{"formula": "InCuLi2", "sg": "No. 216", "xc": "r²SCAN", "density [g/cm³]": 5.15, "energy above competing phases [meV/atom]": 31, "cohesive energy [eV/atom]": 2.60, "states at Fermi level [per eV per atom]": 0.31}
{"formula": "MoTiN2", "sg": "No. 187", "case": "ISPIN = 1", "xc": "r2SCANh", "density [g/cm³]": 7.41}
{"formula": "Cu5Mn", "sg": "No. 12", "xc": "r²SCAN", "density [g/cm³]": 8.61, "energy above competing phases [meV/atom]": 26, "cohesive energy [eV/atom]": 3.79, "states at Fermi level [per eV per atom]": 0.35}
{"formula": "Cr2Nb4Si5", "sg": "No. 72", "xc": "r²SCAN", "density [g/cm³]": 6.42, "energy above competing phases [meV/atom]": 21, "cohesive energy [eV/atom]": 5.61, "states at Fermi level [per eV per atom]": 0.57, "observed": "density 6.41 g/cm³ (Si5V6 type, X-ray density, X-ray diffraction)"}
{"formula": "TlBS2", "sg": "No. 166", "xc": "r²SCAN", "density [g/cm³]": 5.42, "energy above competing phases [meV/atom]": -29, "cohesive energy [eV/atom]": 4.10}
{"formula": "osarsite (OsAsS)", "sg": "No. 14", "xc": "r2SCAN+rVV10", "density [g/cm³]": 10.11, "energy above competing phases [meV/atom]": -45, "cohesive energy [eV/atom]": 5.37, "observed": "density 10.07 g/cm³ (arsenopyrite type, 298 K, X-ray density)"}
{"formula": "Al3LuC3", "sg": "No. 194", "xc": "r²SCAN", "density [g/cm³]": 5.73, "energy above competing phases [meV/atom]": -85, "cohesive energy [eV/atom]": 5.89}
{"formula": "PtCaO3", "sg": "No. 63", "xc": "r²SCAN", "density [g/cm³]": 8.24, "energy above competing phases [meV/atom]": -15, "cohesive energy [eV/atom]": 5.03}